Computed values

Compound & Symmetry & Case & Theory & Remark & Result \\
\hline
orthorhombic AsB$_2$Ga$_2$In$_2$Sb$_5$ & Pmm2 & - & HSE06 & - & theoretical VBM–CBM gap 0.4 eV \\
HgZn2S3 & P21 & (110) surface, 3.8 Å film & HISS & - & VBM depth below vacuum 6.9 eV \\
tetragonal Al$_5$CoNiRu$_3$ & P4mm & (110) surface, 8.3 Å film & BEEF-vdW & doubtful: it includes the strain energy of another functional's geometry & surface formation energy 2.2 J/m2 \\
tetragonal CuPd$_{14}$Ta & P4/mmm & iron-for-palladium substitution (site 3 of 5), 1 in 28 & r2SCAN+rVV10 & - & spin polarisation in the vicinity of the Fermi level -7.71 %; total magnetic moment per cell 5.065 Bohr magnetons; largest local spin magnetic moment μ$_{spin}$ 3.641 Bohr magnetons \\
Ra2LuSbO6 & Fm-3m & Ba substituting for Ra, 7.14% Ba & HSE06 & - & theoretical largest energy gap near the Fermi level 5.139 eV; theoretical highest occupied to lowest unoccupied eigenvalue gap 5.139 eV \\
monoclinic ordered Cd$_{0.75}$Zn$_{0.25}$S & Cc & neutral sulfur vacancy (site 2 of 4), 32-atom cell & HISS & - & theoretical largest energy gap near the Fermi level 2.790 eV; theoretical highest occupied to lowest unoccupied eigenvalue gap 2.790 eV \\
tetragonal AsCoCu & P4/nmm & tin-for-arsenic substitution, 1 in 8 & HSE06 & doubtful: it includes the strain energy of another functional's geometry & substitution energy E$_{sub}$ 0.8 eV \\
trigonal CNP$_2$V$_4$ & P-3m1 & sulfur-for-nitrogen substitution, 1 in 4 & PBEsol+DMFT & - & long-time d-shell moment in the paramagnet (maximum over sites) 0.320 Bohr magnetons; instantaneous d-shell moment (maximum over sites) 1.851 Bohr magnetons \\